Calculated properties

interstitial O in amorphous In-Ga-Zn oxide (In:Ga:Zn = 2:1:2), at a site where it rests at charge 0 as a peroxide ion, with O bonded to Zn at 2.00 Å, In at 2.14 Å, and O bonded to Zn at 1.93 Å, In at 2.27 Å; HISS (remark: a learned potential made the glass; not checked against measurements, and a related check on crystals missed; a single hole may be bound too weakly; one site in one model); transition level ε(0/1-) measured down from the CBM: 0.39 eV; transition level ε(1-/2-) measured down from the CBM: 1.20 eV; transition level ε(0/1-) measured from the VBM: 2.84 eV; transition level ε(1-/2-) measured from the VBM: 2.03 eV
nitrogen substituting for oxygen together with added hydrogen near the amorphous HfO2/amorphous InGa3Zn2O8 interface, at a depth of 6.4 Å in amorphous InGa3Zn2O8 from interface 1; HSE06 (remark: one site in one model; the passivant doesn't stay bonded at the defect; not checked against measurements); E_b (positive if bound) vs. interstitial H 4.9 Å into amorphous InGa3Zn2O8, E_F at mid-gap of amorphous InGa3Zn2O8: 0.21 eV; E_bind (> 0 if bound) relative to interstitial H 4.9 Å into amorphous InGa3Zn2O8, E_F at CBM (a-InGa3Zn2O8): 0.73 eV
polar Pca2₁ phase of Hf0.5Zr0.5O2 with 6.25 cat.% Al and compensating vacancies on 1.56% of O sites, uniform switching with polar-spacer interchange, (111) film, ε_biax = 0%, one quasirandom Hf15Zr15Al2O63 cell; r²SCAN+rVV10 (remark: not checked against measurements; the band's highest image may be no saddle; another path to the same state is lower); switching barrier E_b: 56.6 meV per formula unit
the reaction Mo(N(CH3)2)4(g) + 8/3 NH3(g) → Mo(s) + 10/3 N2(g) + 8 CH4(g); RPBE//rev-vdW-DF2 (remark: this method missed its lab check, putting depositions too far uphill); electronic contribution to the reaction energy: -5.57 eV; ΔG_rxn (200 °C, each gas at 1 bar): -11.29 eV; ΔG_rxn (300 °C, each gas at 1 bar): -12.33 eV; ΔG_rxn (400 °C, each gas at 1 bar): -13.36 eV